Simulation summary

Formula & Space group & Case & Theory & Mean transverse normal strain [%] \\
\hline
Hf$_4$WC$_5$ & R$\bar{3}$m & [0001] axis strained uniaxially by +0.8% & DFT-PBEsol & -0.187 \\
InAl$_2$As$_3$ & P3m1 & [0001] axis strained uniaxially by +0.8% & DFT-PBEsol & -0.177 \\